| Compound | System | Functional | Remark | Surface energy [J/m2] | lab value |
|---|---|---|---|---|---|
| Rh2O3(II)-type Al$_2$O$_3$ | (100) facet, d$_{slab}$ = 10.6 Å | r²SCAN | doubtful: it includes the strain energy of another functional's geometry | 1.54 | Al2O3 (phase not stated): mean surface energy = 0.905 J/m² (polycrystal) |